First-principles data

Q: What does r2SCAN+rVV10 give for NbAgF6 in R-3?
A: The net moment is 0.0 μB/atom.

Task: estimate the HSE06+D3 result for GeSeS in P21/c.
Answer: net moment 0.0 μB/atom

Q: What does r2SCAN+rVV10 give for InZn2LiSe4 in I-42m?
A: The net moment is 0.0 μB/atom.

Task: estimate the r²SCAN result for zinc-blende BePo in F-43m.
Answer: net moment 0.0 μB/atom

Task: estimate the r²SCAN result for ordered Cs0.5Li0.5Cl in P4/nmm.
Answer: net moment 0.0 μB/atom

Q: What does r²SCAN give for Li2SiSe3 in Cmc21?
A: The net moment is 0.0 μB/atom.

Q: What does r²SCAN give for NbMnB3 in Cmcm?
A: The net moment is 0.0 μB/atom.

Q: What does r²SCAN give for RhCr8 in I4/mmm?
A: The net moment is 0.0 μB/atom.

Task: estimate the r²SCAN result for GaMgAgSe3 in Cm.
Answer: net moment 0.0 μB/atom

Q: What does r²SCAN give for NiCo2Ca4C5 in C2/m (remark: the magnetic order is undecided)?
A: The net moment is 0.1 μB/atom.

Q: What does r2SCAN+rVV10 give for AlCuGeS4 in I-4?
A: The net moment is 0.0 μB/atom.

Task: estimate the r²SCAN result for Al3NiZr2 in R-3m.
Answer: net moment 0.0 μB/atom

Q: What does r²SCAN give for Ga3CoYGe in I4/mmm (remark: the magnetic order is undecided)?
A: The net moment is 0.1 μB/atom.

Task: estimate the r²SCAN result for Cd2MgSe3 in Imm2.
Answer: net moment 0.0 μB/atom

Task: estimate the r²SCAN result for GaSr2N in Cmcm.
Answer: net moment 0.0 μB/atom

Q: What does rev-vdW-DF2 give for Ge3TeSe2 in P3m1?
A: The net moment is 0.0 μB/atom.